Simulation summary

polar orthorhombic (Pca21) ZrO2 with Y on 6.25% of the cation sites and compensating vacancies on 1.56% of the O sites, (001) film at +3% biaxial strain, one quasi-random Zr30Y2O63 cell, uniform polarization reversal with oxygen crossing the cation planes, through Pbcm / LDA (remark: not checked against measurements) / ferroelectric switching barrier: 128.9 meV per formula unit / energy difference between the reversed and initial states at fixed dopant positions: 3.1 meV per formula unit / spontaneous polarization Ps (half the switched charge along c): 68.6 μC cm⁻²
amorphous In-Zn oxide (In:Zn = 1:5), O atom (bonded to 4 Zn; 3.97 Å from the defect) at an O vacancy (charge +2; the missing O was bonded to 4 Zn; nearest metals Zn at 2.1 Å, Zn at 2.5 Å, Zn at 2.6 Å, Zn at 2.7 Å and Zn at 3.7 Å) / r2SCAN (remark: not checked against measurements; a learned potential made the glass; includes a lasting rearrangement of the glass; without the cell's charged background, about 0.2 eV higher per unit of positive charge; with the core hole its sign may differ) / initial-state O 1s core-level binding energy shift relative to the O average in the defect-free film: 0.38 eV / initial-state contribution to the O 1s binding energy shift, referenced to the same atom with no defect present: 0.50 eV
InCp adsorbed on hydroxylated wurtzite ZnO(10-10), with 3.0 terminal OH, 3.0 bridging OH and 3.0 H2O per nm², undissociated, 0.75 molecules/nm² / r2SCAN+rVV10 (remark: not checked against measurements) / adsorbate binding energy Eb (more negative = stronger binding): -0.55 eV
amorphous Ga-Zn mixed oxide with a molar Ga-to-Zn ratio of 2:1, Ga atom (bonded to 4 O at 1.83 to 1.92 Å) (the higher in coupling of 2 such), defect-free, melt-quenched sample 1 / r2SCAN with semicore states (remark: such values missed their lab check; a learned potential made the glass; the sign means little, as η is near 1) / C_Q(⁷¹Ga): 17.7 MHz
(01-12) GaF3 at the fivefold site, reaction GaCl2* + F* + SiCl4(g) → GaCl3* + SiFCl3(g) at a top Ga atom (originally bonded to 5 F), 2.01 nm² supercell / RPBE//r2SCAN+rVV10 (remark: not checked against measurements; a state may be metastable) / reaction energy of the ligand's uptake: -0.61 eV
initially unpassivated copper (110) surface with hydrogen adsorbed to an areal density of 16.7 atoms/nm², removal of one surface atom as CuH(g), 0.72 nm² supercell / r2SCAN+rVV10 (remark: not checked against measurements; a rebuilt layer, which a real surface needn't reach; an upper bound) / ΔE_rem (minimum over sites found, any ligands supplied by the surface): 3.42 eV
aqueous-phase H2O2 oxidation of the SiH2(OH)-SiH2OH cluster model of Si at its Si-Si bond, multistep oxidation in 1 M etchant with 3 extra explicit solvent waters / ωB97M-V/SMD//B3LYP-D4 (remark: this method missed its lab check) / Eel(product complex) − Eel(separated reactants): -629.1 kJ/mol
reaction Rh(EtCp)(chd)* → Rh(cyclo[C(CHCH3)CHCHCHCH])(chd)* + H* on Rh(111), chd: 1,3-cyclohexadiene / harmonic transition-state theory on r2SCAN+rVV10//rev-vdW-DF2 (remark: the same calculation in rev-vdW-DF2 missed its lab check on barriers; the slab's lower magnetic state isn't used) / log10 k_fwd (s⁻¹) at 200 °C: 10.8 / log10 k_fwd (s⁻¹) at 300 °C: 11.2 / log10 k_fwd (s⁻¹) at 400 °C: 11.5 / common logarithm of the rate constant of the back reaction in s⁻¹ per site, at 300 °C and unit coverages: -9.6 / log₁₀ of the surface reaction probability per collision from the gas phase at 300 °C: 0.0
Al2O3 (amorphous, 7.2 surface OH per nm²), Cl atom (in C2H6ClSi; bonded to Si) of reacted SiMe2Cl2 (split into C2H6ClSi (on O) and Cl (with no bond to the surface)), surface concentration Γ = 0.90 nm⁻² / PBEsol ΔSCF on r2SCAN+rVV10 geometries (remark: not checked against measurements; one small patch, and a learned potential made the glass; the surface is metastable, as it has a lower form; other products may be lower) / core-level Cl 2p3/2 binding-energy shift (relative to Cl bonded to Si in gaseous SiMe2Cl2): -0.93 eV
ligand-exchange pathway from Ta(CH3O)5 + AlH3 to TaH(CH3O)4 + AlH2(CH3O) in the gas phase / PW6B95-D3(BJ)//ωB97X-D3(BJ) (remark: not checked against measurements) / H(products) − H(reactants) at 298 K: -9.6 kJ/mol
clean (-111)-oriented monoclinic HfO2 surface, C atom (in C9H24HfN3; bonded to 2 H, N and C; one of 3 alike) of the adsorbed product of the step Hf(NEtMe)4 → Hf(NEtMe)3* + NEtMe*, surface concentration Γ = 0.76 nm⁻² / PBEsol ΔSCF on r2SCAN+rVV10 geometries (remark: not checked against measurements; the product may have lower forms) / C 1s binding energy shift relative to C bonded to 2 H, N and C in gas-phase Hf(NEtMe)4: 0.17 eV
interstitial F at the Σ9 (221)[1-10] symmetric tilt grain boundary in CsCl-type RuAl, 1.25 solute atoms per nm² / r2SCAN + Landauer transport (remark: this method missed its lab check on pure metals' clean boundaries; may not be converged) / RA_doped − RA_clean: 0.2 fΩ m² / specific resistance: 1.05 fΩ m² / 1 − T̄ (T̄ = mean electron transmission probability): 59.2 % / Landauer conductance per unit cross-sectional area: 0.5632 ×10¹⁵ S/m²
Al2La (Fd-3m), La on Al's site paired with interstitial Al, lowest such form found / RPBE + dilute-defect thermodynamics (remark: not checked against measurements) / E_f^eff (300 °C, stoichiometric): 3.78 eV / effective formation energy at 300 °C with 0.2 at.% excess Al: 4.82 eV / effective formation energy at 300 °C with 0.2 at.% excess La: 2.61 eV
MoF6 adsorbed on amorphous InGaZnO4 with 6.9 OH per nm², coverage 0.86 per nm², reacted: MoOF6 (with O from the surface, on In and Zn) / rev-vdW-DF2//r2SCAN+rVV10 (remark: not checked against measurements; one small patch, and a learned potential made the glass; the surface is metastable, as it has a lower form; other products may be lower) / reactive chemisorption energy, gas-phase reference (negative = exothermic): -1.84 eV
4H-SiC(0001), with one OH on each top Si atom, etch step (*C)3Si(OH) + HF(g) → (*C)3SiF + H2O(g) (HF replacing OH), 0.98 nm² cell / rev-vdW-DF2//r2SCAN+rVV10 (remark: r2SCAN+rVV10 missed its lab check on barriers; on the hexagonally stacked one of this polytype's two terraces) / reaction barrier measured from the adsorbed initial state: 1.52 eV / barrier height relative to the separated reactants: 1.02 eV / activation energy of the reverse reaction starting from the adsorbed products: 1.60 eV
amorphous SiO2 with 4.1 OH per nm², MoOCl4 adsorbed on a full inhibitor layer of ethanol (bound by EtOH + OH* → C2H5O* + H2O; 3.4 per nm²), 1.45 nm² cell / r2SCAN+rVV10 (remark: one patch of a glass that a learned potential made; the slab has a lower form) / minimum Cl(molecule)–O(surface) distance: 3.08 Å / precursor Mo height above the top non-hydrogen atom of the undisturbed layer: 0.2 Å / adsorbate net charge from Bader analysis: -0.01 e
ZrO2:Ti (Pca2₁, Ti on 6.25% of cation sites), (111) epitaxial film, biaxial strain of 0%, alloy modelled by one Zr30Ti2O64 SQS, spatially uniform switching via a tetragonal structure / r2SCAN (remark: not checked against measurements) / ferroelectric switching barrier: 35.7 meV per formula unit / energy difference between the reversed and initial states at fixed dopant positions: 3.0 meV per formula unit / spontaneous polarization Ps (half the switched charge along c): 49.3 μC cm⁻²
Mg:Hf0.5Zr0.5O2 in the antipolar Pbca phase, 3.12 cation% Mg, with compensating V_O on 1.56% of O sites, epitaxially strained to the (111) plane of the polar phase at -3% biaxial strain, in its own lowest-energy orientation, single Zr16Hf15MgO63 SQS / r2SCAN+rVV10 / average AIM (Bader) charge of Mg: 1.76 e / average AIM (Bader) charge of Hf: 2.72 e / average AIM (Bader) charge of Zr: 2.68 e / average AIM (Bader) charge of O: -1.36 e
product complex of the vapor-phase ligand redistribution MoBr4 + AlH(CH3)2 → MoHBr3 + Al(CH3)2Br, triplet spin state / PW6B95-D3(BJ)//ωB97X-D3(BJ) (remark: not checked against measurements) / H − H(separated reactants) at 298 K: -128.6 kJ/mol
180° (100) domain wall of tetragonal PbTi0.667Hf0.333O3, 1 random config., N_sites = 180 / r2SCAN+rVV10 / average bond length of Pb in the domain interior: 2.758 Å / average bond length of Ti in the domain interior: 1.991 Å / average bond length of Hf in the domain interior: 2.083 Å / mean Pb bond length at the domain wall: 2.808 Å / mean Ti bond length at the domain wall: 1.992 Å / mean Hf bond length at the domain wall: 2.080 Å
*CH3CH2C(O)CCHC → *CH3CHC(O)CCHC + *H over Mo(110) / rev-vdW-DF2 (remark: not checked against measurements) / reaction energy with each species adsorbed separately: -0.20 eV
tailed-C7 adsorbed on Ir(111), tailed-C7: a ring of six bare carbon atoms with a seventh on it / r2SCAN+rVV10//rev-vdW-DF2 (remark: the same calculation in rev-vdW-DF2 missed its lab check) / energy of formation from CH4(g) and H2(g): 14.26 eV
gas-phase dissociation Ga(tBu)3 → Ga(tBu)2 + tBu / r2SCAN-D4//ωB97X-D3(BJ) (remark: not checked against measurements) / bond dissociation energy (BDE) at 0 K: 2.19 eV
Si(100)-(2×1):F with one F per dimer atom, etch step F2(g) → F (on a further Si) + F (on the site's neighbour Si and the site's own Sn), with the surface's Si-Sn (the named bond) parted (the first reaction of F2 near the Sn-Si back bond of (*Si)2SnF2; once the site has reacted with 1 F2; Sn in place of the reacting Si atom), cell area 1.18 nm² / r2SCAN+rVV10 (remark: the saddle may be that of another motion) / TS bond distance of the F–F bond cleaved in the reaction: 1.41 Å
ligand-exchange pathway from SiH3N(CH3)2 + SiH2I2 to SiH3I + SiH2IN(CH3)2 in the gas phase / r2SCAN-D4//ωB97X-D3(BJ) (remark: not checked against measurements) / H(products) − H(reactants) at 298 K: -24.8 kJ/mol
gas-phase reaction NH2Cl → NH2 + Cl / PBE0-D3(BJ) (remark: not checked against measurements) / bond dissociation energy at 298 K (as an enthalpy): 254.2 kJ/mol / entropy of reaction, ΔS_rxn (T = 298 K, P = 1 bar): 119 J/(mol K)
gaseous HfCl(NH2)3, name: triamidochlorohafnium / ωB97X-D3(BJ) / interatomic distance d(Hf-Cl): 2.384 Å / distance from the hafnium centre to a ligand nitrogen atom: 2.031 Å / angle subtended at Hf by Cl and N: 112 ° / bond angle ∠(N–Hf–N): 107 °
hydroxylated monoclinic ZrO2(-111) facet bearing 4.5 bridging OH groups per square nanometer, reaction O-H* + Ru(EtCp)2 → O-Ru(EtCp)* + EtCpH (Ru(EtCp)2 = bis(ethylcyclopentadienyl)ruthenium) at a full inhibitor layer of butylphosphonic acid (bound by BuPO3H2 + OH* → PC4H10O3* + H2O; 4.5 per nm²), less one molecule per cell,, lateral cell area 1.33 nm², under 10 Pa of gas / transition-state theory on optB88-vdW//r2SCAN+rVV10 (remark: not checked against measurements; from a constrained structure, not a true saddle; the final products' energy is unknown; the reference layer relaxed to a lower form; with estimated vibrations) / log10 of the site-normalized net reaction rate in s⁻¹ at 150 °C, with competing channels neglected: -51.4 / log10 of the site-normalized net reaction rate in s⁻¹ at 250 °C, with competing channels neglected: -41.7 / log10 of the site-normalized net reaction rate in s⁻¹ at 350 °C, with competing channels neglected: -35.3
V_O defect in the interface region of Al2O3 on GaN(0001), Ga-face (0001) GaN/a-Al2O3 interface 1, site 2.7 Å into the Al2O3, bonded to 3 Al / r2SCAN (remark: one site in one model; one charge is only metastable; includes a wider rearrangement of the stack; the carrier is trapped on other atoms nearby; not converged with the cell's size; a lower structure may be missing; the same calculation in HSE06 missed its lab check) / Fermi level position above the GaN VBM where the stable charge state changes between +2 and +1: 3.29 eV
vacuum-separated Hf0.5Zr0.5O2 (001) slab containing 6 cation planes and constructed from the non-centrosymmetric orthorhombic structure (space group Pca2_1), polar c axis, alternating Hf and Zr planes, 2 HCl adsorbed on each surface per 26 Å² cell, surfaces labeled by the as-cut polarization / r2SCAN+rVV10 (remark: not checked against measurements; the film left that phase as it relaxed, and what it became depends on the search) / average cation Bader charge in cation layer 1 (counted from the positive polar surface): 2.62 e / average cation Bader charge in cation layer 2 (counted from the positive polar surface): 2.67 e / average cation Bader charge in cation layer 3 (counted from the positive polar surface): 2.67 e / average cation Bader charge in cation layer 4 (counted from the positive polar surface): 2.67 e / average cation Bader charge in cation layer 5 (counted from the positive polar surface): 2.67 e / average cation Bader charge in cation layer 6 (counted from the positive polar surface): 2.62 e
gas-phase abstraction Cu(acac)2 + H → Cu(CH3C(O)CHC(CH2)O)(acac) + H2, acac: acetylacetonate / transition-state theory with Eckart tunneling on PBE0-D3(BJ)//ωB97X-D3(BJ) (remark: not checked against measurements) / log10 k_HPL at 100 °C (k in cm³/molecule/s): -12.4 / log10 k_HPL at 200 °C (k in cm³/molecule/s): -12.0 / log10 k_HPL at 300 °C (k in cm³/molecule/s): -11.7 / log10 k_HPL at 400 °C (k in cm³/molecule/s): -11.4
insertion channel of the gas-phase SiCl2 + SiCl(CH3)3 reaction leading to CH3Si(CH3)2SiCl3 / ωB97X-D3(BJ) / r(Si···Cl) in the product (cleaved bond): 3.61 Å / Mayer bond order between the formerly bonded Si and Cl atoms in the product: 0.02 / Si-Si distance (new bond in the product): 2.32 Å / Si-Si Mayer bond order (new bond in the product): 0.89 / length of the newly formed Si–Cl bond in the product: 2.05 Å / MBO(Si–Cl) for the new bond in the product: 1.18